Computed values

r2SCAN gives the (010) surface of Ti3SnO8 (Cmmm) a surface energy per unit area of 0.72 J/m².
r2SCAN+rVV10 with HSE06 band edges predicts that Bi2TeO5(100)/GaAs(110) has a valence band discontinuity ΔE_v (positive if higher in Bi2TeO5) of -2.17 eV and a conduction band discontinuity ΔE_c (positive if higher in Bi2TeO5) of -0.388 eV.